Calculated properties

crystal & space group & functional & volume [Å³ per atom] \\
\hline
AgMg2InSe4 & Pmn21 & r2SCAN+rVV10 & 27 \\